## FeLiSi2O6 in C2
r2SCAN+U results
net moment: 0.00 μB/atom

## Y2Cu2MgS5 in I4/mmm
r2SCAN+rVV10 results
net moment: 0.00 μB/atom

## Gd2Sr2O5 in R3m
DFT (r2SCAN) results
net moment: 0.00 μB/atom

## CoSr5P4 in P1
DFT (r2SCAN) results
volume: 29.2 Å³/atom

## Pd2Pt2In in C2/c
r2SCAN+DMFT at 600 K with a fixed double counting results
magnetic ions' share of the states at the poorer edge of the gap by DMFT, taken as 0 if there is no gap or a wide band sets it: 0.00 %

## Cu4O in P2/m
DFT (r2SCAN) results
volume: 11.2 Å³/atom

## SnMg2S4 in I-42d
hybrid DFT (HSE06) results
calculated least direct gap: 2.83 eV
calculated band gap with spin-orbit coupling: 2.83 eV
measured: SnMg2S4 (orthorhombic, Pnma): band gap = 2.05 eV (approximate)

## Ti2ZnGeS6 in Pm
r2SCAN+rVV10 results
energy of formation: -1.13 eV/atom

## NbCaNaSiO6 in R3
DFT (r2SCAN) results
net moment: 0.00 μB/atom

## monoclinic yttrium borate
r2SCAN+rVV10 results
calculated band gap: 5.97 eV

## ZnTc4Hf3 in Im-3m
DFT (r2SCAN) results
net moment: 0.00 μB/atom

## Mg2BO4H in Pnma, (011) facet
r2SCAN+rVV10 results
surface energy: 1.12 J/m2

## CoMnHf2 in P4/mmm, (103) facet
DFT (r2SCAN) results
work function: 4.01 eV

## SrV2O4Se2 in P1
DFT (r2SCAN) results
remark: the magnetic order is undecided
largest atomic moment: 1.19 μB
magnetisation: 0.24 T
lead of parallel spins over the best other order: 0.0 meV per magnetic atom

## Mo2Ba3O7 in I4/mmm
r2SCAN+U results
volume: 15.1 Å³/atom

## FeCu2F6 in P21
r2SCAN+U results
largest atomic moment: 3.44 μB
magnetisation: 0.00 T
lead of parallel spins over the best other order: -21 meV per magnetic atom